crystal & space group & system & functional & remark & result \\
\hline
Ba3TaAs3O & Pnma & - & r2SCAN+rVV10 & - & modulus of rigidity 17 GPa; elastic modulus (E) 45 GPa \\
FeGa & R-3m & - & r²SCAN & - & maximum local moment m_max 2.68 Bohr magnetons; magnetisation μ0M 1.03 T; abs(P(EF)) 64 %; energy change from FM to the most stable non-FM ordering 7 meV per magnetic atom \\
Ba24Hf5ReO36 & P-3 & - & r²SCAN & - & atomic volume 18 Å3/atom \\
(221) L12 Ni3Pt surface & - & - & r²SCAN & - & γ_surf 2.1 J/m^2 \\
Er2Ti2O7 & Fd-3m & - & HSE06 & 4f levels left out & theoretical Eg^dir 4.54 eV \\
L12 UIr3 & - & - & r²SCAN & the magnetic order is undecided & maximum local moment m_max 0.79 Bohr magnetons; magnetisation μ0M 0.09 T; abs(P(EF)) 45 %; energy change from FM to the most stable non-FM ordering 2 meV per magnetic atom \\
TbTiO3Br & C2/m & - & HSE06 & 4f moments left out & total magnetic moment per atom 0.0 Bohr magnetons per atom \\
DyPt4In4 & P6_3/mmc & - & r²SCAN & - & ΔEf -0.8 eV atom⁻¹ \\
chalcopyrite zinc germanium diarsenide & - & - & r2SCAN+rVV10 & - & relative area of the {001} form in the equilibrium morphology 0.4 % \\
Mg7HgZn8Si16As32 & I-4 & gap: own, wavelength: 589, thickness: 500 & r²SCAN & - & theoretical absorption onset relative to the band gap 0.27 eV; theoretical EP at the smallest direct gap 0.00 eV; 589 nm refractive index 3.58; optical birefringence at 589 nm 0.088 \\
MnGeO4 & I4_1md & - & r2SCAN+U & - & maximum local moment m_max 2.58 Bohr magnetons; magnetisation μ0M 0.00 T; energy change from FM to the most stable non-FM ordering -14 meV per magnetic atom \\
dicobalt germanide & Pnma & - & r²SCAN & - & ΔEf 0.0 eV atom⁻¹ \\
Ca7Zn24GeO32 & P1 & no spin & B3LYP & - & theoretical VBM–CBM gap 2.0 eV \\
Mg2CdSe3 & C2/m & - & r2SCAN+rVV10 & - & ΔEf -1.2 eV atom⁻¹ \\
(131) Ti3Nb2B6 surface & Cmmm & - & r²SCAN & - & WF 4.2 eV \\
Sc6CdTe2 & P-62m & - & r2SCAN+rVV10 & - & ΔEf -0.7 eV atom⁻¹ \\
Nb3Ni3C & Fd-3m & - & r²SCAN & - & maximum local moment m_max 0.41 Bohr magnetons; magnetisation μ0M 0.16 T; abs(P(EF)) 16 %; energy change from FM to the most stable non-FM ordering 10 meV per magnetic atom \\
Hf2Ag & I4/mcm & (111) surface & r2SCAN+rVV10 & - & WF 4.0 eV \\
(110) In3PTe3 surface & Pmn2_1 & - & the study of adsorption in HSE06 (starting from r2SCAN+rVV10's structures) & - & DFT-HSE06 adsorption energy of atomic hydrogen 0.34 eV \\
BiIn3Te2 & I4/mmm & - & r²SCAN & on (110) & potential of zero charge (r2SCAN) -0.41 V; r²SCAN electrical double-layer capacitance 13.7 μF/cm² \\
(001) Rb2HgCl2F2 surface & I4/mmm & - & HSE06, as a correction to r2SCAN+rVV10 & - & HSE06 ionization potential 7.03 eV; electron affinity χ calculated with HSE06 3.43 eV \\
Li4Zr3S8 & R-3m & - & r²SCAN & - & density 3.23 g/cc; energy relative to competing phases 69 meV atom⁻¹; E_coh 4.81 eV atom⁻¹ \\
AgCd2AlS4 & I-42m & - & r2SCANh & - & theoretical Eg^dir 2.51 eV; theoretical energy gap including spin-orbit interaction 2.45 eV; density 4.36 g/cc; energy relative to competing phases 0 meV atom⁻¹ \\
Y4ZrN5 & I4/m & - & r²SCAN & - & elongation of the Wulff polyhedron 1; flatness of the crystal's equilibrium form 1.04; average surface energy of the equilibrium crystal shape 1.208 J/m^2; formation energy of a 5-nanometer particle -1.809 eV atom⁻¹; sphericity Ψ of the equilibrium particle shape 0.81 \\
(110) ZnHfN2 surface & Pna2_1 & - & r²SCAN & may be polar & γ_surf 1.8 J/m^2 \\
Al4GeO8 & C2/m & - & r²SCAN & - & r2SCAN high-frequency relative permittivity 3.02 \\
FeTh3Br3 & P2_1/m & - & r2SCAN+rVV10 & - & ΔEf -1.0 eV atom⁻¹ \\
Ga5As3Te3 & Pmm2 & - & HSE06 with spin-orbit coupling where it matters, at 300 K & - & HSE06 hole DOS mass 0.65 m0 \\
orthorhombic LaYO3 & Pnma & site: Y & an estimate of Ce³⁺'s light (r2SCAN+U ΔSCF and a learned potential's force constants, scaled to measurement) & - & estimated Ce³⁺ 5d→4f emission energy 2.19 eV \\
Ag2InGaO4 & P-3m1 & - & r2SCAN+rVV10 & - & modulus of rigidity 34 GPa; elastic modulus (E) 95 GPa \\
Mg2IrAl & P63/mmc & - & r²SCAN & - & ΔEf -0.6 eV atom⁻¹ \\
Y2Ti2Co15 & R-3m & (0001) surface, slab: large & r²SCAN & - & fluorine adsorption energy calculated with the r²SCAN functional -2.198 eV \\